{"compound": "MgScZr2 (110)", "space_group": "P4mm", "system": "8.9 Å film", "method": "r2SCAN+SOC", "average DOS within approximately ±0.2 eV of the Fermi level [states/eV per atom]": 1.396}
{"compound": "MoPtNi2 (100)", "space_group": "I4/mmm", "system": "3.7 Å film", "method": "DFT-PBEsol", "average DOS within approximately ±0.2 eV of the Fermi level [states/eV per atom]": 1.586}
{"compound": "KZrTe2", "system": "(11-20) surface slab, about 8 Å thick (on the ordered crystal's own axes), with Rb for the outermost K", "method": "DFT-HSE06", "average DOS within approximately ±0.2 eV of the Fermi level [states/eV per atom]": 0.382}
{"compound": "RhNi3 (111)", "space_group": "Pm-3m", "system": "6.2 Å film", "method": "vdW-DF-cx", "average DOS within approximately ±0.2 eV of the Fermi level [states/eV per atom]": 1.697, "near-E_F spin polarization [%]": -56.13, "largest single-site spin moment (m_max) [μB]": 0.836}
{"compound": "tetragonal Cs2AgF4 (001)", "system": "14.4 Å film", "method": "DFT-PBEsol", "average DOS within approximately ±0.2 eV of the Fermi level [states/eV per atom]": 0.458}
{"compound": "Pu2Rh2In (100)", "space_group": "P4/mbm", "system": "3.7 Å film", "method": "DFT (LDA)", "average DOS within approximately ±0.2 eV of the Fermi level [states/eV per atom]": 4.152, "near-E_F spin polarization [%]": 85.39, "largest single-site spin moment (m_max) [μB]": 4.747}
{"compound": "Y2Sb (100)", "space_group": "I4/mmm", "system": "6.6 Å film", "method": "DFT-HSE06", "average DOS within approximately ±0.2 eV of the Fermi level [states/eV per atom]": 0.846}
{"compound": "V2In (100)", "space_group": "I4/mmm", "system": "6.3 Å film", "method": "HSE12s", "average DOS within approximately ±0.2 eV of the Fermi level [states/eV per atom]": 0.630}
{"compound": "Ni2Sn3", "system": "(0001) surface slab, about 11 Å thick, with Au for the outermost Ni", "method": "DFT-HSE06", "average DOS within approximately ±0.2 eV of the Fermi level [states/eV per atom]": 0.445}
{"compound": "TiW2Mn (110)", "space_group": "F-43m", "system": "10.8 Å film", "method": "rMS-RPBEl", "average DOS within approximately ±0.2 eV of the Fermi level [states/eV per atom]": 0.848, "near-E_F spin polarization [%]": -3.53, "largest single-site spin moment (m_max) [μB]": 2.920}
{"compound": "Rh2CoAl", "system": "(11-20) film, about 8 Å thick, with Ni for the outermost Al", "method": "DFT-HSE06", "average DOS within approximately ±0.2 eV of the Fermi level [states/eV per atom]": 0.320, "near-E_F spin polarization [%]": -15.08, "largest single-site spin moment (m_max) [μB]": 2.154}
{"compound": "TiTaWAl", "system": "(110) surface slab, about 12 Å thick", "method": "DFT-r2SCAN", "average DOS within approximately ±0.2 eV of the Fermi level [states/eV per atom]": 0.691}
{"compound": "Ta3W2Mo (100)", "space_group": "P2/m", "system": "5.6 Å film", "method": "r2SCAN+SOC", "average DOS within approximately ±0.2 eV of the Fermi level [states/eV per atom]": 0.930}
{"compound": "La3GeN", "system": "(100) surface slab, about 10 Å thick (on the ordered crystal's own axes)", "method": "DFT-r2SCAN", "average DOS within approximately ±0.2 eV of the Fermi level [states/eV per atom]": 0.779}
{"compound": "WReSe4", "space_group": "Pmmn", "system": "2D slab, 2 layers", "method": "DFT (LDA)", "average DOS within approximately ±0.2 eV of the Fermi level [states/eV per atom]": 0.447}
{"compound": "LaZnGa3", "space_group": "P21/m", "system": "(001) surface, 5.7 Å film", "method": "HISS", "average DOS within approximately ±0.2 eV of the Fermi level [states/eV per atom]": 0.243}
{"compound": "Ba3Ag4Sn2", "space_group": "C2/m", "system": "(010) surface, 7.2 Å film", "method": "HISS", "average DOS within approximately ±0.2 eV of the Fermi level [states/eV per atom]": 0.489}
{"compound": "Sr3In4Al2 (010)", "space_group": "C2/m", "system": "9.7 Å film", "method": "r2SCAN+D3(BJ)-ATM", "average DOS within approximately ±0.2 eV of the Fermi level [states/eV per atom]": 0.642}
{"compound": "MnAu3", "system": "(100) surface slab, about 8 Å thick, with Ag for the outermost Au", "method": "WC", "average DOS within approximately ±0.2 eV of the Fermi level [states/eV per atom]": 0.530, "largest single-site spin moment (m_max) [μB]": 4.378}
{"compound": "Ti3TaNb", "system": "(110) surface slab, about 10 Å thick (on the ordered crystal's own axes), with Sc for the outermost Nb", "method": "BEEF-vdW", "average DOS within approximately ±0.2 eV of the Fermi level [states/eV per atom]": 1.621}
{"compound": "Ti4Fe5Al (110)", "space_group": "P4/mmm", "system": "4.1 Å film", "method": "DFT-r2SCAN", "remark": "doubtful", "average DOS within approximately ±0.2 eV of the Fermi level [states/eV per atom]": 0.856, "near-E_F spin polarization [%]": -41.92, "largest single-site spin moment (m_max) [μB]": 2.461}
{"compound": "Ag6Al (001)", "space_group": "C2/m", "system": "18.8 Å film", "method": "r2SCAN+D3(BJ)-ATM", "average DOS within approximately ±0.2 eV of the Fermi level [states/eV per atom]": 0.272}
{"compound": "RhPt2Al3", "space_group": "P4/mmm", "method": "optB88-vdW", "average DOS within approximately ±0.2 eV of the Fermi level [states/eV per atom]": 0.385}
{"compound": "MgPtPd4", "space_group": "Cmmm", "method": "DFT-r2SCAN", "average DOS within approximately ±0.2 eV of the Fermi level [states/eV per atom]": 0.956}